Computed values

| Compound | Case | Theory | Shortest adsorbate-to-substrate C–Rh bond distance [Å] | Longest intra-adsorbate C-C bond length [Å] |
|---|---|---|---|---|
| Cp adsorbed on Rh(111) precovered with 7.9 CO per nm² | in-plane cell area 1.01 nm² | rev-vdW-DF2 | 2.13 | 1.48 |